First-principles data

r2SCAN meta-GGA run on Ir2Lu2B8H (Pm), without spin polarization finished: calculated energy band gap = 0.00 eV
DFT (PBEsol) run on Sn6Ni6Ta5 (Cm) finished: calculated energy band gap = 0.00 eV
HSE06 hybrid DFT run on MgLiH3 (R3c) finished: calculated energy band gap = 5.14 eV
HSE06 hybrid DFT run on FeLaNaH6 (F-43m) finished: calculated energy band gap = 3.75 eV